Simulation summary

Formula  Symmetry  Case  observed  Functional  Remark  Result
wolframite-type gallium tantalate  -  Ag incorporated on the Ta sublattice, 1 in 8  -  mBEEF  doubtful: it includes the strain energy of another functional's geometry  substitutional energy 12.47 eV
AgCuIn4  Cccm  neutral In vacancy defect (site 2 of 2), 36-atom cell  -  r²SCAN  -  density of states within about 0.4 eV of the Fermi energy 0.340 states/eV per atom
Cl6In2LaTl  R3  -  -  PBEsol  -  computed band-gap energy 3.15 eV
GeNTi2  P63/mmc  -  -  PBEsol  -  elastic stiffness constant C33 318.1 GPa; elastic stiffness constant C44 134.4 GPa; Poisson's ratio (Voigt–Reuss–Hill average) 0.272
chalcopyrite zinc germanium phosphide  -  Rh incorporated on the Ge sublattice, 1 in 10  undoped ZnGeP2 (chalcopyrite, I-42d): band gap = 2.1 eV  rVV10  doubtful: the moment doesn't fit the electron count, so bands are partly filled on this k-mesh  computed maximum gap around the Fermi energy 0.379 eV; computed gap between the highest occupied and lowest unoccupied levels 0.000 eV
BCrO4(100) slab  I-4  4.6 Å film  -  PBEsol  -  E_surf 0.49 J m-2
InMg2Nb  P4/mmm  Zn incorporated on the In sublattice, 1 in 8  -  r²SCAN  -  a-axis lattice constant 4.217 angstrom; c lattice constant 4.354 angstrom; mean distance between the dopant and its 12 nearest neighbours 2.972 angstrom; change in average atomic volume -1.192 %
Cs3H5Mn  I4/mcm  -  -  LDA  -  computed maximum gap around the Fermi energy 1.229 eV; computed gap between the highest occupied and lowest unoccupied levels 1.229 eV